DFT results

Task: estimate the r²SCAN result for Cs4Ge3S3 in Fmm2 (on the lattice of Cs4Si3S3) (remark: doubtful).
Answer: density of states N(E) averaged over approximately EF ± 0.2 eV 0.262 states/eV per atom

Q: What does r²SCAN give for KLaZrTiO6 in P2/m?
A: The average volume per atom is 13.0 Å3/atom.